First-principles data

Calculations on MgIn2Ga2 (100) in P4/mbm (t_film = 3.6 Å) with r2SCAN meta-GGA yield a density of states within about 0.2 eV of the Fermi energy of 0.379 states/eV per atom. Calculations on NbCrN (101) in P4/nmm (t_film = 11.1 Å) with MS1 yield a density of states within about 0.2 eV of the Fermi energy of 0.492 states/eV per atom. Calculations on Rh2InSn (100) in I4/mmm (t_film = 4.4 Å) with rev-vdW-DF2 yield a density of states within about 0.2 eV of the Fermi energy of 0.927 states/eV per atom. Calculations on the (11-20) surface of CaMgAu4In2 in R-3m (4.8 Å film) with DFT (PBEsol) (remark: doubtful) yield a density of states within about 0.2 eV of the Fermi energy of 0.313 states/eV per atom.